Simulation summary

1. Zr8MoWGe6 (I-42m): DFT-r2SCAN computed bandgap energy 0.0 eV
2. Ca3YZr2N6, (010)-oriented film, ~10 Å thick ({11-20} of the parent hexagonal lattice), outermost Ca replaced by Cd: DFT-HSE06 computed bandgap energy 0.0 eV
3. YbCuBi (P63mc), (10-10) face, film thickness 4.0 Å: DFT-HSE06 computed bandgap energy 0.8 eV
4. BaAu2InBi (I-4m2), (100) face, film thickness 7.0 Å: DFT-PBEsol computed bandgap energy 0.0 eV
5. ScVB4, (11-20)-oriented film, thickness t ≈ 8 Å: DFT-PBEsol computed bandgap energy 0.0 eV
6. Ir4RhAl5 (P4/mmm), (110) face, film thickness 6.3 Å: rMS-RPBEl computed bandgap energy 0.0 eV
7. MnNiZn3Cd3 (Amm2): rev-vdW-DF2 computed bandgap energy 0.0 eV
8. scheelite LuVO4, (101) face, film thickness 13.5 Å: HISS computed bandgap energy 5.2 eV; vs lab value: bulk LuVO4 (I41/amd): band gap 3.8 eV (single crystal)
9. ordered Zr0.8Ti0.2Zn (P4/mmm), (110) face, film thickness 4.6 Å: DFT-PBEsol computed bandgap energy 0.0 eV
10. SnPtS4 (C2/m): OFR2 computed bandgap energy 1.1 eV
11. GaS2 (P-1), two-dimensional (2D) nanosheet, thickness 1 layer: rSCAN computed bandgap energy 1.5 eV
12. CaLa2Te3, (10-10) film, about 12 Å thick ({211} on the underlying cubic axes), with Lu for the outermost La: MS1 computed bandgap energy 0.0 eV
13. Mg5Rh6Bi (Cmmm), (010) face, film thickness 13.2 Å: HISS computed bandgap energy 0.0 eV
14. Ta2RuCo5 (Cmmm): DFT-HSE06 computed bandgap energy 0.0 eV
15. Sb2STe2 (P2/m): SCAN0 (remark: doubtful) computed bandgap energy 0.8 eV
16. Fe3Pt (R-3m), (0001) face, film thickness 3.4 Å: DFT-HSE06 computed bandgap energy 0.0 eV
17. Rb2NaIrCl6 (P-3m1), (11-20) face, film thickness 14.0 Å: HSEsol computed bandgap energy 3.4 eV
18. Ni2CuSn (Pmmm): DFT-HSE06 computed bandgap energy 0.0 eV
19. Pd8ZnIn2, (110)-oriented film, thickness ≈ 12 Å, indices referred to the ordered cell, Tl substituted for the outermost In: DFT-HSE06 computed bandgap energy 0.0 eV
20. Co6GaAl5 (Cmmm), (010) face, film thickness 6.0 Å: DFT (LDA) computed bandgap energy 0.0 eV
21. MgAuSb (F-43m), (110) face, film thickness 11.4 Å: r2SCAN+D3(BJ) computed bandgap energy 0.0 eV
22. YTe2 (P4/nmm), (100) face, film thickness 11.0 Å: DFT-r2SCAN computed bandgap energy 0.0 eV
23. RbBS3 (P21/c): DFT-PBEsol computed bandgap energy 2.2 eV
24. IrNi5 (Cm), (010) face, film thickness 6.4 Å: DFT-HSE06 computed bandgap energy 0.0 eV
25. TiSTe (R-3m): HSE06+D3(BJ) computed bandgap energy 0.0 eV
26. ZrPbO4 (I41/a), (110) face, film thickness 5.5 Å: DFT-HSE06 computed bandgap energy 2.1 eV
27. W4RuIr3 (Fmm2): DFT-r2SCAN computed bandgap energy 0.0 eV
28. Hg3Se2Te (Cc): DFT (LDA) computed bandgap energy 0.0 eV
29. Mg3VRh4 (P4/mmm), (110) face, film thickness 6.5 Å: DFT-HSE06 computed bandgap energy 0.0 eV
30. BaMgS2 (Pnma): HISS computed bandgap energy 3.8 eV
31. BaRhTeO6, (11-20) film, about 8 Å thick (on the ordered crystal's own axes), with S for the outermost O: DFT-r2SCAN computed bandgap energy 0.0 eV
32. Rb2MgHF3 (Immm), (100) surface, 8.1 Å film: MS0 computed bandgap energy 4.2 eV